{"compound": "GdCr2Si2", "space_group": "I4/mmm", "method": "PBEsol", "computed E_gap [eV]": 0.00}
{"compound": "KCrOsO6", "space_group": "P312", "method": "HSEsol", "remark": "not the ground state", "computed E_gap [eV]": 0.70}
{"compound": "Hf2ZrC2N(11-20) surface", "space_group": "P-3m1", "system": "thickness t = 8.1 Å", "method": "PBEsol", "computed E_gap [eV]": 0.00}
{"compound": "RhCo2Pt", "space_group": "I-4m2", "method": "HISS", "computed E_gap [eV]": 0.00}
{"compound": "CrFe2Pd8", "space_group": "C2/m", "method": "HSE06", "remark": "not the ground state", "computed E_gap [eV]": 0.00}
{"compound": "Nb4MoGe3", "space_group": "I4/mcm", "system": "(101) surface, 11.3 Å film", "method": "HSE06", "computed E_gap [eV]": 0.00}
{"compound": "BaSr2Zn", "system": "(110)-oriented film, ~8 Å thick, indexed on the ordered crystal's axes, outermost Ba replaced by K", "method": "PBEsol", "computed E_gap [eV]": 0.00}
{"compound": "CaZn2P2(10-11) surface", "space_group": "P-3m1", "system": "thickness t = 9.2 Å", "method": "PBEsol", "computed E_gap [eV]": 0.94}
{"compound": "Sr2ZnPAs", "system": "(100) film, about 14 Å thick (on the ordered crystal's own axes), with N for the outermost P", "method": "r²SCAN", "computed E_gap [eV]": 0.82}
{"compound": "YAgS2", "space_group": "P2/m", "method": "LDA", "computed E_gap [eV]": 1.71}
{"compound": "Y3Rh2Ag(110) surface", "space_group": "P4/mmm", "system": "thickness t = 9.6 Å", "method": "r²SCAN", "computed E_gap [eV]": 0.00}
{"compound": "TaGa2Al(100) surface", "space_group": "I4/mmm", "system": "thickness t = 15.2 Å", "method": "r²SCAN+SOC", "computed E_gap [eV]": 0.00}
{"compound": "Sc2SeS(11-20) surface", "space_group": "R3m", "system": "thickness t = 7.3 Å", "method": "r²SCAN+rVV10", "computed E_gap [eV]": 0.00}
{"compound": "Pt2NiCu3", "space_group": "C2/m", "system": "(100) surface, 15.6 Å film", "method": "HSE12s", "computed E_gap [eV]": 0.00}
{"compound": "Pt10CdSbSi2", "space_group": "I4/mmm", "method": "HSEsol", "computed E_gap [eV]": 0.00}
{"compound": "SrZrSbAsO8", "space_group": "Cm", "method": "HSE06", "remark": "doubtful: two programs disagree under PBEsol", "computed E_gap [eV]": 4.76}
{"compound": "Cr2Co2Ni3Pt", "space_group": "Fmmm", "method": "HSE06", "remark": "doubtful: the cell isn't fully relaxed", "computed E_gap [eV]": 0.00}
{"compound": "KNaRu2O6", "space_group": "C2/c", "method": "HISS", "remark": "not the ground state", "computed E_gap [eV]": 3.22}
{"compound": "MgGa2SiN4", "space_group": "I-42m", "method": "PBEsol", "computed E_gap [eV]": 2.75}
{"compound": "SrAgBi(11-20) surface", "space_group": "P63mc", "system": "thickness t = 9.8 Å", "method": "HSE06", "computed E_gap [eV]": 0.40}
{"compound": "FrLiMgTe2(100) surface", "space_group": "I-4m2", "system": "thickness t = 6.9 Å", "method": "HSE06", "remark": "doubtful: the cells may differ in a second way, such as a distortion that only some of them made, so their differences needn't come from the stated change", "computed E_gap [eV]": 1.96}
{"compound": "Hf2Au3(110) surface", "space_group": "P4/nmm", "system": "thickness t = 9.9 Å", "method": "HSE06", "computed E_gap [eV]": 0.00}
{"compound": "HfNbMn2", "space_group": "Fm-3m", "method": "optB88-vdW", "computed E_gap [eV]": 0.00}
{"compound": "TiRhCu", "space_group": "I4mm", "method": "HSE06", "computed E_gap [eV]": 0.00}